Compound & Space group & System & Functional & Remark & Result \\
\hline
amorphous In-Zn oxide (In:Zn = 2:1) & - & Zn atom (neighbours O at 1.93, 2.04 and 2.11 Å; H at 1.70 Å; nearest metal Zn at 2.73 Å; 1.7 Å from the defect) at an O vacancy holding one H (charge +1; as H on metal; the missing O was bonded to 1 In and 2 Zn; nearest metals Zn at 1.9 Å, In at 1.9 Å, Zn at 2.4 Å, In at 3.4 Å and In at 3.5 Å) & r²SCAN ΔSCF & not checked against measurements; a learned potential made the glass; without the cell's charged background, about 0.2 eV higher per unit of positive charge & core-level Zn 2p binding-energy shift (relative to its element's mean in the defect-free film) 0.84 eV \\
amorphous indium-zinc oxide (1:1 In:Zn) & - & O atom (bonded to 4 In; 3.80 Å from the defect) at interstitial H (charge +1; as a hydroxyl; nearest metals Zn at 2.5 Å, In at 2.6 Å, In at 2.6 Å, In at 2.7 Å and In at 3.1 Å) & DFT-r2SCAN & not checked against measurements; a learned potential made the glass; includes a lasting rearrangement of the glass; without the cell's charged background, about 0.2 eV higher per unit of positive charge; with the core hole its sign may differ & initial-state O 1s binding-energy shift (relative to its element's mean in the defect-free film) -0.07 eV; initial-state O 1s binding-energy shift (relative to the same atom without the defect) -0.27 eV \\
AlSc & Pm-3m & dissolved Os, rich limits set by the pure elements or spontaneous vacancies, ignoring other compounds & RPBE on r²SCAN geometries & the same calculation in r2SCAN missed its lab check; this route is in doubt & equilibrium activation energy of diffusion by Sc vacancies, from its most stable site (Sc-rich) 4.37 eV; equilibrium activation energy of diffusion by Sc vacancies, from its most stable site (Al-rich) 1.77 eV \\
gaseous NbCl5(thf) & - & name: pentachloro(tetrahydrofuran)niobium & ωB97X-D3(BJ) & - & zero-point energy 3.471 eV \\
zircon (ZrSiO4) & - & (V_O + V_O) complex, charge -2 & DFT-r2SCAN & such values missed their lab check; the frozen core may make Si's shifts 10 to 20% too large & initial-state Si 2p binding-energy shift from the perfect crystal (one atom 2.0 Å from the defect's centre, the lower in value of 2 sorts there) -1.22 eV; initial-state Si 2p binding-energy shift from the perfect crystal (one atom 2.0 Å from the defect's centre, the higher in value of 2 sorts there) -1.10 eV \\
amorphous HfO2 sandwiched between TiN(001) electrodes & - & Ti atom (bonded to 5 N at 2.03 to 2.12 Å; 2.2 Å from the defect's centre; 2.1 Å into the electrode from the electrode's other outer plane) at an N vacancy (4.2 Å into the electrode from the electrode's outer plane) in a stack & LAK ΔSCF on r²SCAN geometries & atoms' shifts narrowly missed their lab check; one small model of the interface; the stack has a lower, rebuilt form & core-level Ti 2p binding-energy shift (relative to the same atom without the defect) -0.25 eV \\
Si(100)-(2×1), with one H on each dimer atom & - & reaction Si-H* + MgCp2 → Si-C5H5* + MgH(C5H5) (ligand's swap with surface hydrogen), 1.18 nm² cell & r²SCAN+rVV10 & - & Si-C distance at the transition state (a bond that the reaction forms) 2.00 Å; Mg-H distance at the transition state (a bond that the reaction forms) 1.81 Å; Si-H distance at the transition state (a bond that the reaction breaks) 2.11 Å; Mg-C distance at the transition state (a bond that the reaction breaks) 3.21 Å \\
amorphous indium-zinc oxide (1:3 In:Zn) & - & O atom (bonded to 1 In and 3 Zn at 2.02 to 2.17 Å), defect-free, quenched sample 6 & HSE06 on r²SCAN geometries & such values missed their lab check; a learned potential made the glass & quadrupole coupling C_Q of ¹⁷O 3.38 MHz \\